{"compound": "a-In-Ga-Zn-O (In:Ga:Zn = 1:3:6) containing an F_i defect", "system": "at a site where it rests at charge -1 as a fluoride ion, with F bonded to Zn at 2.06 Å, Ga at 2.17 Å, Zn at 2.19 Å, Zn at 2.37 Å, Fermi level at the conduction band minimum, against ½F2", "method": "DD-PBE0", "remark": "a learned potential made the glass; not checked against measurements; one site in one model", "formation energy at charge -1 [eV]": -3.39}
{"compound": "Al(CH3CH(CH2)CH3)I adsorbed on Al/Sc-terminated Al3Sc(111)", "method": "RPBE//rev-vdW-DF2", "remark": "the same calculation in rev-vdW-DF2 missed its lab check", "formation energy taking Al(s), CH4(g), HI(g) and H2(g) as the reference states [eV]": 1.50}
{"compound": "low-density amorphous InGaZnO4 (5.24 g/cm³) with one O atom replaced by N", "system": "E_F = E_C, μ = ½E(N2) and ½E(O2), site with original d(O–Ga) = 1.91 Å, d(O–Zn) = 1.95 Å, d(O–In) = 2.17 Å", "method": "HSE06", "remark": "a learned potential made the glass; not checked against measurements, and a related check on crystals missed; one site in one model", "formation energy at charge +1 [eV]": 6.25, "formation energy at charge -1 [eV]": 3.31}
{"compound": "NH2 on NH-precovered Rh(111) (6.0 NH/nm²)", "system": "lateral cell area: 1.01 nm²", "method": "optB88-vdW//rev-vdW-DF2", "remark": "the same calculation in rev-vdW-DF2 missed its lab check on clean surfaces", "E_f (vs. NH3(g), H2(g)) [eV]": -0.03, "adsorption energy relative to that on the clean surface (positive = destabilized) [eV]": 0.46}